According to hybrid DFT (HSE06), a (001)-oriented orthorhombic MgInBr3 surface [Pnma] (Br-terminated, with In beneath, from the bulk band edges) has an electron affinity χ of 3.5 eV.
At the DFT (r2SCAN) level, the (10-10) surface of Ba3Ta6Si4O26 [P-62m] (ending in 2 O over Ba, from the bulk band edges) shows an electron affinity χ of 4.1 eV.